First-principles data

According to r2SCAN, an oxygen vacancy complexed with germanium on the silicon site in alpha-quartz silica (charge 0) (remark: such values missed their lab check; the frozen core may make Si's shifts 10 to 20% too large) has an initial-state ΔBE(Si 2p) vs. defect-free crystal (single atom at r = 1.9 Å from defect center) of 0.44 eV, an initial-state ΔBE(Si 2p) vs. defect-free crystal (single atom at r = 3.3 Å from defect center) of -0.20 eV, an initial-state Si 2p core-level binding-energy shift relative to the perfect crystal (single atom 3.6 Å from the defect center, lower value of the 2 inequivalent sites at that distance) of -0.24 eV, a Si 2p BE shift vs. defect-free bulk in the initial-state approximation (single atom 3.6 Å from the defect centre, higher-valued of 2 environments at this distance) of -0.10 eV, an initial-state ΔBE(Si 2p) vs. defect-free crystal (single atom at r = 4.0 Å from defect center) of 0.17 eV and an initial-state ΔBE(Si 2p) vs. defect-free crystal (single atom at r = 4.4 Å from defect center) of 0.24 eV.

According to r2SCAN, a silicon self-interstitial complexed with substitutional bismuth in diamond cubic silicon (charge +1) (remark: such values missed their lab check; one k-point can split like atoms by about 0.3 eV; the frozen core may make Si's shifts 10 to 20% too large) has an initial-state ΔBE(Si 2p) vs. defect-free crystal (single atom at r = 4.4 Å from defect center) of 0.20 eV.

At the r2SCAN level, interstitial Ta in 4H-SiC [P63mc] (4H polytype, charge -1) (remark: such values missed their lab check; the frozen core may make Si's shifts 10 to 20% too large) shows an initial-state Si 2p core-level binding-energy shift relative to the perfect crystal, averaged over 3 atoms 2.3 Å from the defect center of -0.22 eV, an initial-state Si 2p core-level binding-energy shift relative to the perfect crystal, averaged over 3 atoms 2.4 Å from the defect center of -0.41 eV, an initial-state Si 2p core-level binding-energy shift relative to the perfect crystal, averaged over 3 atoms 3.7 Å from the defect center of -0.40 eV and an initial-state Si 2p core-level binding-energy shift relative to the perfect crystal, averaged over 3 atoms 4.0 Å from the defect center of -0.69 eV.

According to r2SCAN, an oxygen interstitial defect complexed with a hydrogen interstitial defect in zinc-blende Si0.5Ge0.5 [F-43m, #216] (an ordered alloy, charge -1) (remark: such values missed their lab check; one k-point can split like atoms by about 0.3 eV; the frozen core may make Si's shifts 10 to 20% too large) has an initial-state ΔBE(Si 2p) vs. defect-free crystal (single atom at r = 1.1 Å from defect center) of -0.54 eV, an initial-state ΔBE(Si 2p) vs. defect-free crystal (single atom at r = 2.8 Å from defect center) of -0.23 eV, an initial-state Si 2p core-level binding-energy shift relative to the perfect crystal, averaged over 2 atoms 3.5 Å from the defect center of -0.36 eV, an initial-state Si 2p core-level binding-energy shift relative to the perfect crystal, averaged over 2 atoms 3.7 Å from the defect center of -0.29 eV, an initial-state ΔBE(Si 2p) vs. defect-free crystal (single atom at r = 4.4 Å from defect center) of -0.30 eV and an initial-state ΔBE(Si 2p) vs. defect-free crystal (single atom at r = 5.2 Å from defect center) of -0.48 eV.

At the r2SCAN level, a hafnium vacancy in hafnon (hafnium silicate) (charge -4) (remark: such values missed their lab check; the frozen core may make Si's shifts 10 to 20% too large) shows an initial-state Si 2p core-level binding-energy shift relative to the perfect crystal, averaged over 2 atoms 3.0 Å from the defect center of -1.68 eV and an initial-state Si 2p core-level binding-energy shift relative to the perfect crystal, averaged over 2 atoms 3.6 Å from the defect center of -1.52 eV.

At the r2SCAN level, C on Si's site next to Mg on Si's site in β-Si3N4 [P63/m] (charge 0) (remark: such values missed their lab check) shows an initial-state ΔBE(Si 2p) vs. defect-free crystal (single atom at r = 3.8 Å from defect center) of 0.16 eV, an initial-state ΔBE(Si 2p) vs. defect-free crystal (single atom at r = 4.0 Å from defect center) of -0.68 eV, an initial-state ΔBE(Si 2p) vs. defect-free crystal (single atom at r = 4.2 Å from defect center) of 0.38 eV and an initial-state ΔBE(Si 2p) vs. defect-free crystal (single atom at r = 4.5 Å from defect center) of -0.63 eV.

According to r2SCAN, fluorine on the oxygen site complexed with boron on the silicon site in sinoite (disilicon dinitride oxide) (charge 0) (remark: such values missed their lab check; the frozen core may make Si's shifts 10 to 20% too large) has an initial-state ΔBE(Si 2p) vs. defect-free crystal (single atom at r = 2.7 Å from defect center) of 0.17 eV, an initial-state ΔBE(Si 2p) vs. defect-free crystal (single atom at r = 2.9 Å from defect center) of -0.01 eV, an initial-state Si 2p core-level binding-energy shift relative to the perfect crystal, averaged over 2 atoms 3.1 Å from the defect center of -0.04 eV, an initial-state ΔBE(Si 2p) vs. defect-free crystal (single atom at r = 3.2 Å from defect center) of -0.01 eV, an initial-state ΔBE(Si 2p) vs. defect-free crystal (single atom at r = 3.3 Å from defect center) of -0.12 eV and an initial-state ΔBE(Si 2p) vs. defect-free crystal (single atom at r = 3.4 Å from defect center) of -0.12 eV.